Computed values

Q: What does DFT-r2SCAN give for Na8Cu5O10 (Cm)?
A: The pressure coefficient of the band gap dE_g/dP is -0.3 meV/GPa, the theoretical volume deformation potential of the band gap aV is 0.02 eV, the theoretical rate of change of the minimum vertical gap with the natural logarithm of volume is 0.06 eV, the d(log moment)/d(log volume) is 0.07 and the hydrostatic bulk modulus is 63.1 GPa.

Task: estimate the DFT-r2SCAN result for Ti4RuAg (P4/mmm).
Answer: formation energy per atom -0.29 eV per atom